Simulation summary

At the r2SCAN+D3(BJ)-ATM level, Sr₂MgN₆C₆O₆ [R3̄, no. 148] shows a mean atomic volume of 10.5 Å³/atom.

At the HSE level, Mg3ZnS2Te2 [R3m] shows a mean atomic volume of 26.9 Å³/atom.

At the HSE06+D3(BJ) level, IrTeBr [P3m1] shows a mean atomic volume of 23.6 Å³/atom.

According to HSEsol, Mg₄MnSe₂Te₃ [Imm2, no. 44] (remark: not the ground state) has a mean atomic volume of 29.7 Å³/atom.